DFT (r2SCAN) gives Ba(BF4)(PF6) (P-62m) a calculated band gap of 8.59 eV. r²SCAN with HSE06 band edges gives a vacancy on the titanium sublattice in PbTi2O6 (C2/m) (reservoirs: phases into which the host would decompose) a formation energy at the VBM for charge state -4 of 11.43 eV. r²SCAN+rVV10 gives the VTe4(101) surface (P4/mcc) (Te termination above Te and V, from the bulk band edges) an IP of 5.01 eV. r²SCAN with HSE06 band edges predicts that Yb on Mg's site in orthorhombic MgSiN2 (Pna21) has a charge-state transition level (0/+1) referenced to the VBM of 2.60 eV and a donor ionization energy (0/+1) of 2.93 eV. DFT (r2SCAN) gives the (100) surface of RuGa3 (P42/mnm) (ending in RuGa2 over RuGa2, from the bulk band edges) an electron affinity χ of 4.00 eV. DFT (r2SCAN) gives the CoNi5(001) surface (C2/m) (Ni termination above Ni, Ni and Co) a vacuum work function of 4.51 eV. r²SCAN+rVV10 predicts that Pb3SnTe4 (P4/mmm) has a shortest Sn–Te distance of 3.18 Å and a shortest Pb–Te distance of 3.22 Å. r²SCAN+rVV10 with HSE06 band edges predicts that a lithium-for-cadmium substitution in MgHg2CdTe4 (I-42m) (under the most favorable growth conditions for the defect) has a defect formation enthalpy with the Fermi energy at midgap of 0.32 eV. DFT (r2SCAN) gives P on N's site next to interstitial N in wurtzite GaN (P63mc) (remark: P_N–N_i(+3) has rearranged away from the named sites) a metastable charge-state transition level (+3/+4) referenced to the VBM of -0.31 eV and a metastable charge-state transition level (+2/+3) referenced to the VBM of 1.14 eV. DFT (r2SCAN) gives the BiScMoO6(11-24) surface (P-31c) (O termination above O and BiScMoO2) a mean tensile surface stress (τ11 + τ22)/2 of -0.4 N/m. DFT (r2SCAN) predicts that the (100) surface of YBi(AsO4)2 (I-4m2) (ending in 2 O over YBiAs2O4) has a surface formation energy of 0.55 J/m2. DFT (r2SCAN) predicts that vacancy-assisted diffusion of substitutional boron on carbon sites in SiC (3C, charge state +1) (remark: this method missed its lab check) has an activation energy for 3D migration of 5.63 eV. r²SCAN with HSE06 band edges predicts that a vanadium-for-magnesium substitution in MgGa2SiAs4 (I-42m) (remark: further charges may be stable) has a number of unpaired spins in charge state +1 of 2 and a number of unpaired spins in charge state 0 of 3. r²SCAN with HSE06 band edges gives a nitrogen-for-sulfur substitution in Mg2HgS3 (Fdd2) (at (0, 0.25, 0.37) on the 16b Wyckoff position) (remark: further charges may be stable) a number of unpaired spins in charge state +3 of 2, a number of unpaired spins in charge state +2 of 1, a number of unpaired spins in charge state +1 of 0.00 and a number of unpaired spins in charge state -1 of 0.00. r²SCAN with HSE06 band edges predicts that a vacancy on the oxygen sublattice in Aurivillius-phase Bi2W2O9 (Pbcn) (8d site (0.25, 0.01, 0.41)) (remark: further charges may be stable) has a charge-state transition level (0/+2) referenced to the VBM of 2.81 eV and a charge-state transition level (0/+2) under the CBM of 0.76 eV. r²SCAN with HSE06 band edges predicts that Sb on Ge's site in MgGa2GeN4 (I-42m) (in the growth that favours it most) (remark: further charges may be stable) has a formation energy at the VBM for charge state +1 of 0.21 eV.